Calculations on BaPdAs2 (Cmcm) with r2SCAN yield a highest Γ-point phonon frequency without LO–TO splitting of 192 cm-1, a lowest optical phonon frequency of 37 cm-1 and a vibrational frequency of barium moving in phase with its own copies of 91 cm-1. With r2SCAN, we obtain for D023 titanium trialuminide a logarithmic average phonon frequency ω_log of 31.0 meV and a r2SCAN-calculated λ × mean-squared phonon energy of 174 meV². Calculations on zinc metastannate (ZnSnO3) (R3m) with HSE06 yield a calculated bandgap energy of 0.43 eV. As measured, ZnSnO3 (phase not stated) has a band gap of 3.5 eV (1e+20 carriers per cm³). With r2SCAN, we obtain for SrMg2P2 (P-3m1) a density ρ of 2.83 g/cm3, an energy relative to competing phases of -126 meV/atom and a cohesive energy (E_coh) of 3.55 eV atom⁻¹.